PBEsol on HSE06 geometries predicts that the Mg_Al–Hf_Al complex in theta-Al2O3 (charge -1, spin 1/2, on the Al site with 6 O at a mean 1.93 Å and the Al site with 6 O at a mean 1.93 Å, about C1 symmetry, nucleus: Al with 6 O at 1.82 to 1.94 Å, 3.04 Å from the atom with the most spin) (remark: the sign means little, as η is near 1) has a ²⁷Al quadrupolar coupling constant of -2.82 MHz.